Calculated properties

ZnZr6N3 (space group P21/m, monoclinic)
functional: r²SCAN
shear modulus: 83 GPa
Young's modulus: 210 GPa